Computed values

1. low-cristobalite SiO₂ (101) facet terminated by single silanols at 4.9/nm², surface O atom (bonded to Si, and to W of the adsorbate; 0.4 Å below the adsorbate-free surface's top heavy atom) beside the adsorbed product of the step O-W(NtBu)2(NMe2)* + H2O → O-W(NtBu)2(OH)* + HNMe2 (earlier: W(NtBu)2(NMe2)2 binds at O-H and loses NMe2 as HNMe2), adsorption density 0.61 nm⁻²: HSE06 ΔSCF on r2SCAN+rVV10 geometries (remark: its lab check passed, but had no case like this; the product may have lower forms) O 1s BE (vs. E_vac of the adsorbate-free surface, one-point calibration to experiment) 537.11 eV, binding energy offset of the oxygen 1s photoemission peak from the substrate's own peak -0.84 eV